{"compound": "CuBeO2", "space_group": "P42/mmc", "method": "r2SCAN+U", "ΔH_f [eV atom⁻¹]": -1.9}
{"compound": "CuHfO3", "space_group": "Cc", "method": "r2SCAN meta-GGA", "ΔH_f [eV atom⁻¹]": -2.5}